r2SCAN+rVV10 run on Si(100)-(2×1), with one NH2 and one H on each dimer, and every NH2 on the same side of the row, band of the Si-N stretch of NH2 bonded to Si (mixed with the motion of the slab's own bonds; one mode per cell) at the reacting site after the step N-H* + MoO2Cl2 → N-MoO2Cl* + HCl, 1.2 nm² cell (remark: the product may have lower forms) finished: harm. freq. = 783 cm^-1, vibrational wavenumber in the harmonic approximation with hydrogen exchanged for deuterium = 738 cm^-1